Calculated properties

Calculations on C8H7ClO2Ru (P-1, triclinic) with DD-RSH-CAM+SOC yield a computed band gap of 6.2 eV.
Calculations on Sr2ZnPAs (Cmc2_1, orthorhombic) (at 4 gigapascals) with DFT (r2SCAN) yield a computed band gap of 1.0 eV.
Calculations on BaIrGa2 (Cmcm, orthorhombic) with DFT-PBEsol yield a computed band gap of 0.0 eV.
Calculations on C12H16CdN2Te8 (C2/m, monoclinic) with PBEsol+D3 yield a computed band gap of 0.0 eV.
With GW (G0W0@HSE06), we obtain for C6H8Al2O4 (P-1) (+1% uniaxial strain along [001]) a computed band gap of 5.2 eV.
With hybrid DFT (HSE06), we obtain for Au2In2Sb (P-3m1) a computed band gap of 0.0 eV.
Calculations on CaAuLi3 (I4mm, tetragonal) with SOGGA yield a computed band gap of 0.0 eV.
With HSE06+D3(BJ), we obtain for C5H3At2N (Fmm2, orthorhombic) (constrained to the C5H3I2N lattice) a computed band gap of 3.3 eV.